Simulation summary

1. PbN₃Br (P2₁/m, no. 11), on the lattice of PbN3Cl: evGW0@PBEsol energy at which optical absorption first reaches 10 per micrometre 4.267 eV, reflectivity at 589 nm 17.40 %, refractive index at 589 nm 2.431, optical constant k at λ = 589 nm 0.000, refractive index at 193 nm 2.256, optical constant k at λ = 193 nm 1.624
2. PtZr₂S₃Se₃ (R3, no. 146), on the lattice of HfZr2S3Se3: rev-vdW-DF2 energy at which optical absorption first reaches 10 per micrometre 1.207 eV, reflectivity at 589 nm 44.54 %, refractive index at 589 nm 3.709, optical constant k at λ = 589 nm 2.139, refractive index at 193 nm 1.636, optical constant k at λ = 193 nm 1.853
3. RbMgBiCl₆ (P312, no. 149): HSE06 hybrid DFT energy at which optical absorption first reaches 10 per micrometre 5.117 eV, reflectivity at 589 nm 7.652 %, refractive index at 589 nm 1.765, optical constant k at λ = 589 nm 0.000, refractive index at 193 nm 2.226, optical constant k at λ = 193 nm 0.678
4. Al₂SeSCl₂ (Pm, no. 6), +2.4% uniaxial strain along [010]: r²SCAN+D4 energy at which optical absorption first reaches 10 per micrometre 4.904 eV, reflectivity at 589 nm 12.05 %, refractive index at 589 nm 2.064, optical constant k at λ = 589 nm 0.000, refractive index at 193 nm 2.560, optical constant k at λ = 193 nm 1.618
5. As₄GeS₈ (F4̄3m, no. 216), at 4.5 GPa: DFT (PBEsol) energy at which optical absorption first reaches 10 per micrometre 1.544 eV, reflectivity at 589 nm 38.73 %, refractive index at 589 nm 4.223, optical constant k at λ = 589 nm 0.535, refractive index at 193 nm 1.344, optical constant k at λ = 193 nm 2.312
6. K2TiBr4I2 (C2/m), at 1.5 GPa: DD-r²SCANH energy at which optical absorption first reaches 10 per micrometre 2.859 eV, reflectivity at 589 nm 15.69 %, refractive index at 589 nm 2.312, optical constant k at λ = 589 nm 0.000, refractive index at 193 nm 1.834, optical constant k at λ = 193 nm 0.310
7. BaOsSbO6 (P312): MS-B86bl energy at which optical absorption first reaches 10 per micrometre 2.789 eV, reflectivity at 589 nm 16.53 %, refractive index at 589 nm 2.370, optical constant k at λ = 589 nm 0.005, refractive index at 193 nm 2.456, optical constant k at λ = 193 nm 0.923
8. Ge₂Bi₂S₅ (P3̄m1, no. 164), -1.2% biaxial strain in the (0001) plane: HSE06 hybrid DFT energy at which optical absorption first reaches 10 per micrometre 1.729 eV, reflectivity at 589 nm 51.37 %, refractive index at 589 nm 5.753, optical constant k at λ = 589 nm 1.309, refractive index at 193 nm 0.819, optical constant k at λ = 193 nm 2.028
9. CuF₃ (C2/m, no. 12): SOGGA11-X (remark: doubtful: the result may have an error that comes from the set-up or the analysis) energy at which optical absorption first reaches 10 per micrometre 6.536 eV, reflectivity at 589 nm 5.657 %, refractive index at 589 nm 1.624, refractive index at 193 nm 2.306, optical constant k at λ = 193 nm 0.022
10. Pb₅SnS₃Te₃ (P3m1, no. 156): GW (G0W0 from r²SCAN) energy at which optical absorption first reaches 10 per micrometre 1.619 eV, reflectivity at 589 nm 55.42 %, refractive index at 589 nm 6.154, optical constant k at λ = 589 nm 2.011, refractive index at 193 nm 1.026, optical constant k at λ = 193 nm 1.581
11. Zr₂N₂Te (Immm, no. 71), +3% biaxial strain in the (001) plane: AM05 energy at which optical absorption first reaches 10 per micrometre 2.205 eV, reflectivity at 589 nm 37.42 %, refractive index at 589 nm 4.104, optical constant k at λ = 589 nm 0.425, refractive index at 193 nm 2.019, optical constant k at λ = 193 nm 1.696
12. SrAsH (R3m, no. 160), +0.75% biaxial strain in the (0001) plane: HSE06 hybrid DFT energy at which optical absorption first reaches 10 per micrometre 2.580 eV, reflectivity at 589 nm 22.32 %, refractive index at 589 nm 2.791, optical constant k at λ = 589 nm 0.000, refractive index at 193 nm 2.309, optical constant k at λ = 193 nm 1.496
13. SbOI (P4/nmm, no. 129): HSE06+D3 energy at which optical absorption first reaches 10 per micrometre 3.016 eV, reflectivity at 589 nm 24.71 %, refractive index at 589 nm 2.977, optical constant k at λ = 589 nm 0.000, refractive index at 193 nm 1.686, optical constant k at λ = 193 nm 2.029
14. RuAu₂O₂F₄ (C2/m, no. 12): r2SCAN meta-GGA (remark: doubtful: it relaxed to a cell whose proportions differ from the given one's by over 8%) energy at which optical absorption first reaches 10 per micrometre 0.998 eV, reflectivity at 589 nm 59.60 %, refractive index at 589 nm 1.810, optical constant k at λ = 589 nm 3.166, refractive index at 193 nm 1.548, optical constant k at λ = 193 nm 0.704
15. O (P4₂/mnm, no. 136), at 2 GPa: sX-LDA (remark: doubtful: the result may have an error that comes from the set-up or the analysis) energy at which optical absorption first reaches 10 per micrometre 9.781 eV, reflectivity at 589 nm 2.498 %, refractive index at 589 nm 1.375, refractive index at 193 nm 1.445 [measured: O2 (solid) at ambient pressure: refractive index 1.25 (4 K)]
16. K2CuAgHf2S6 (Amm2): GAM energy at which optical absorption first reaches 10 per micrometre 2.370 eV, reflectivity at 589 nm 27.95 %, refractive index at 589 nm 3.224, optical constant k at λ = 589 nm 0.240, refractive index at 193 nm 2.079, optical constant k at λ = 193 nm 1.635
17. MgCd2HgS4 (I-42m), +0.8% uniaxial strain along [100]: revTPSS energy at which optical absorption first reaches 10 per micrometre 2.751 eV, reflectivity at 589 nm 20.90 %, refractive index at 589 nm 2.656, optical constant k at λ = 589 nm 0.256, refractive index at 193 nm 2.167, optical constant k at λ = 193 nm 1.598
18. In₄Al₂P₃As₃ (P3m1, no. 156): DFT (PBEsol) energy at which optical absorption first reaches 10 per micrometre 2.193 eV, reflectivity at 589 nm 36.22 %, refractive index at 589 nm 3.982, optical constant k at λ = 589 nm 0.391, refractive index at 193 nm 1.098, optical constant k at λ = 193 nm 2.446
19. KAlSe₂ (I4/mcm, no. 140), -1.2% biaxial strain in the (001) plane: B3LYP energy at which optical absorption first reaches 10 per micrometre 5.057 eV, reflectivity at 589 nm 13.94 %, refractive index at 589 nm 2.192, optical constant k at λ = 589 nm 0.000, refractive index at 193 nm 3.294, optical constant k at λ = 193 nm 1.524
20. α-SeO₂, -3.6% uniaxial strain along [100], other dimensions held: HSE06+D3(BJ) energy at which optical absorption first reaches 10 per micrometre 5.394 eV, reflectivity at 589 nm 11.79 %, refractive index at 589 nm 2.046, optical constant k at λ = 589 nm 0.000, refractive index at 193 nm 2.826, optical constant k at λ = 193 nm 1.173 [measured: unstrained SeO2 (P42/mbc): refractive index 1.76 (at 589 nm)]
21. Zr₂SiGeO₈ (I4̄m2, no. 119): HSE06 hybrid DFT energy at which optical absorption first reaches 10 per micrometre 6.848 eV, reflectivity at 589 nm 9.501 %, refractive index at 589 nm 1.891, optical constant k at λ = 589 nm 0.000, refractive index at 193 nm 2.347, optical constant k at λ = 193 nm 0.000
22. HfOI₂ (R3m, no. 160): TASK energy at which optical absorption first reaches 10 per micrometre 3.476 eV, reflectivity at 589 nm 20.25 %, refractive index at 589 nm 2.620, optical constant k at λ = 589 nm 0.190, refractive index at 193 nm 2.176, optical constant k at λ = 193 nm 1.264
23. KRbU2O6 (Fm-3m): r2SCAN meta-GGA energy at which optical absorption first reaches 10 per micrometre 3.571 eV, reflectivity at 589 nm 14.68 %, refractive index at 589 nm 2.243, optical constant k at λ = 589 nm 0.006, refractive index at 193 nm 1.796, optical constant k at λ = 193 nm 1.305
24. Bi₆O₈S (R3̄, no. 148): DFT (PBEsol) energy at which optical absorption first reaches 10 per micrometre 2.560 eV, reflectivity at 589 nm 29.40 %, refractive index at 589 nm 3.369, optical constant k at λ = 589 nm 0.029, refractive index at 193 nm 1.885, optical constant k at λ = 193 nm 2.000
25. beta-AgGaO₂, +1% biaxial strain in the (100) plane, other dimensions held: r2SCAN meta-GGA energy at which optical absorption first reaches 10 per micrometre 3.198 eV, reflectivity at 589 nm 13.13 %, refractive index at 589 nm 2.098, optical constant k at λ = 589 nm 0.251, refractive index at 193 nm 1.919, optical constant k at λ = 193 nm 0.701
26. Cu2ZnSiSe4 (Pmn21), at 2 GPa: HSE06 hybrid DFT energy at which optical absorption first reaches 10 per micrometre 3.315 eV, reflectivity at 589 nm 24.26 %, refractive index at 589 nm 2.941, optical constant k at λ = 589 nm 0.031, refractive index at 193 nm 2.613, optical constant k at λ = 193 nm 1.568
27. MgAsP (C222, no. 21): DFT (PBEsol) energy at which optical absorption first reaches 10 per micrometre 1.974 eV, reflectivity at 589 nm 40.15 %, refractive index at 589 nm 4.366, optical constant k at λ = 589 nm 0.621, refractive index at 193 nm 1.219, optical constant k at λ = 193 nm 2.437
28. B₆NP₅ (Pmm2, no. 25): TASK energy at which optical absorption first reaches 10 per micrometre 3.854 eV, reflectivity at 589 nm 25.25 %, refractive index at 589 nm 3.020, optical constant k at λ = 589 nm 0.026, refractive index at 193 nm 4.394, optical constant k at λ = 193 nm 1.871
29. Sc₂CdGeO₅ (P3m1, no. 156): HSE06 hybrid DFT energy at which optical absorption first reaches 10 per micrometre 3.173 eV, reflectivity at 589 nm 17.42 %, refractive index at 589 nm 2.433, optical constant k at λ = 589 nm 0.000, refractive index at 193 nm 2.602, optical constant k at λ = 193 nm 1.458
30. B₄BiAsSb₂ (Amm2, no. 38): DFT (PBEsol) energy at which optical absorption first reaches 10 per micrometre 2.535 eV, reflectivity at 589 nm 37.33 %, refractive index at 589 nm 4.139, optical constant k at λ = 589 nm 0.088, refractive index at 193 nm 1.457, optical constant k at λ = 193 nm 3.245
31. KTaN₂ (Fd3̄m, no. 227): r²SCAN0 energy at which optical absorption first reaches 10 per micrometre 4.088 eV, reflectivity at 589 nm 14.02 %, refractive index at 589 nm 2.197, optical constant k at λ = 589 nm 0.000, refractive index at 193 nm 1.644, optical constant k at λ = 193 nm 0.879
32. 2H β-GaSe, +1% uniaxial strain along [0001], other dimensions held: r²SCAN+D3(BJ) energy at which optical absorption first reaches 10 per micrometre 3.159 eV, reflectivity at 589 nm 24.49 %, refractive index at 589 nm 2.958, optical constant k at λ = 589 nm 0.046, refractive index at 193 nm 1.853, optical constant k at λ = 193 nm 2.014 [measured: unstrained GaSe (phase not stated): refractive index 2.75 (single crystal, at 1547 nm)]